- H-terminated Si(100)-(2×1) (one H per dimer atom), Si atom (in F2Si; bonded to 2 F, and to 2 Si of the surface) of reacted SiF2 (inserted into a surface Si-Si bond), coverage 0.85 per nm²: HSE06 ΔSCF on r²SCAN+rVV10 geometries (remark: not checked against measurements; other products may be lower) core-level Si 2p3/2 binding-energy shift (relative to Si bonded to 2 F in gaseous SiF2) -4.01 eV
- aqueous HF + Nb(O)(OH)₂(ONb(O)(OH)₂) reaction that gives Nb(O)F(OH)₂ + Nb(O)(OH)₃, undissociated molecules at 1 mol/L in pure water, no explicit solvent: PBE0-D3(BJ)/SMD//B3LYP-D4 (remark: checked against only a few measurements; the continuum hydrates HF too weakly) Gibbs energy of reaction at 25 °C -27.1 kJ/mol
- a-SiO₂ with a surface OH coverage of 4.1 per nm², reaction O-H* + Hf(MeCp)2Me(OMe) → O-Hf(MeCp)2(OMe)* + CH4 (Hf(MeCp)2Me(OMe) = methoxo(methyl)bis(methylcyclopentadienyl)hafnium) at a full inhibitor layer of acetic acid (bound by AcOH + OH* → C2H3O2* + H2O; 3.4 per nm²), 1.45 nm² cell: ωB97M-V//r²SCAN+rVV10 (remark: not checked against measurements; one patch of a glass that a learned potential made; the slab has a lower form) transition-state energy (relative to the separated reactants) 0.86 eV, activation barrier (from the adsorbed state) 1.83 eV, shift of the transition-state energy by the inhibitor (inhibited less uninhibited surface, each at its best site) 1.47 eV
- amorphous indium zinc oxide with an atomic In:Zn ratio of 5:1, In atom (bonded to 5 O; 2.03 Å from the defect) at an O vacancy (charge 0; the missing O was bonded to 4 In; nearest metals In at 2.0 Å, In at 2.1 Å, In at 2.3 Å, In at 2.4 Å and In at 3.5 Å): LAK on r²SCAN geometries (remark: such values missed their lab check, which had only other elements; a learned potential made the glass; it may ionize in a larger cell) quadrupole coupling C_Q of ¹¹⁵In 230 MHz